First-principles data

alpha-quartz silica (P3<sub>2</sub>21), N<sub>O</sub>–Ge<sub>Si</sub> center, charge +1, spin 1, about C1 symmetry, nucleus: Ge with 3 O at 1.70 to 1.71 Å and 1 N at 1.90 Å, part of the defect, 1.9 Å from the atom with the most spin | DD-PBE0 on HSE06 geometries | ⁷³Ge quadrupolar coupling constant -60.2 MHz | atomic spin population (Voronoi partitioning) -0.006 electrons
HZO (HfZrO<sub>4</sub>) (Pc), point defect Ge<sub>Hf</sub>, polar orthorhombic phase, Hf and Zr in alternate (001) planes, charge +1, spin 1/2, about C1 symmetry, nucleus: Ge with 6 O at 1.89 to 1.98 Å, part of the defect, 1.89 Å from the atom with the most spin | hybrid DFT (HSE06) | ⁷³Ge quadrupolar coupling constant -15.9 MHz | η<sub>Q</sub> 0.31 | atomic spin population (Voronoi partitioning) -0.013 electrons | integrated s spin density inside the atomic PAW sphere -0.005 electrons | p-orbital spin population in the atom's PAW sphere -0.010 electrons | d contribution to the site's PAW-sphere spin magnetisation -0.001 electrons
alpha-quartz germanium dioxide (P3<sub>1</sub>21), point defect B<sub>Ge</sub>, charge 0, spin 1/2, about C1 symmetry, nucleus: Ge with 4 O at 1.73 to 1.78 Å, 1.78 Å from the atom with the most spin | r2SCAN on HSE06 geometries (remark: the sign means little, as η is near 1) | ⁷³Ge quadrupolar coupling constant 5.70 MHz
β-gallium oxide, V<sub>Ga</sub>–Ge<sub>Ga</sub> center, charge -1, spin 1/2, on the Ga site with 4 O at a mean 1.84 Å and the Ga site with 4 O at a mean 1.84 Å, about Cs symmetry, nucleus: Ge with 6 O at 1.84 to 1.95 Å, part of the defect, 3.82 Å from the atom with the most spin | DD-PBE0 on HSE06 geometries (remark: this charge is never the stable one) | ⁷³Ge quadrupolar coupling constant 42.3 MHz | atomic spin population (Voronoi partitioning) 0.000 electrons
alpha-Al2O3 (R-3c), Ge on Al's site, charge -2, spin 1/2, about C3 symmetry, nucleus: Ge with 3 O at 2.05 Å, part of the defect and with the most spin | PBEsol on HSE06 geometries (remark: this charge is never the stable one) | ⁷³Ge quadrupolar coupling constant 136 MHz | atomic spin population (Voronoi partitioning) 0.515 electrons
aluminum nitride (AlN), point defect Ge<sub>N</sub>, charge +2, spin 3/2, about C3v symmetry, nucleus: Ge with 4 Al at 2.40 to 2.44 Å, part of the defect and with the most spin | PBEsol on HSE06 geometries | ⁷³Ge quadrupolar coupling constant 7.09 MHz | atomic spin population (Voronoi partitioning) 1.302 electrons
gallium nitride (GaN), V<sub>Ga</sub>–Ge<sub>Ga</sub> center, charge +1, spin 3/2, about C1 symmetry, nucleus: Ge with 4 N at 1.81 to 1.90 Å, part of the defect, 5.13 Å from the atom with the most spin | DD-PBE0 on HSE06 geometries (remark: the ground state is unsure) | ⁷³Ge quadrupolar coupling constant 30.6 MHz | atomic spin population (Voronoi partitioning) -0.001 electrons
beta-silicon nitride, point defect Ge<sub>N</sub>, charge -2, spin 1/2, on the N site with 3 Si at a mean 1.74 Å, about Cs symmetry, nucleus: Ge with 3 Si at 2.19 to 2.22 Å, part of the defect, 2.19 Å from the atom with the most spin | r2SCAN on HSE06 geometries (remark: this charge is never the stable one) | ⁷³Ge quadrupolar coupling constant 51.0 MHz | atomic spin population (Voronoi partitioning) 0.002 electrons